Calculated properties

Y2Ag2Mg2Ga (Cm) | PET-MAD-S 1.6 (machine-learned potential) | polycrystalline shear wave velocity 2.167 km/s | elastic Debye temperature θ_D 257.8 K
ordered HfS0.25SeTe0.75 (P1, No. 1), zirconium substituting for hafnium (Zr_Hf) (next to 2 Se and 4 Te), 1 of 8 replaced | HSE06+D3(BJ) | density of states N(E) averaged over approximately E_F ± 0.4 eV 0.135 states/eV per atom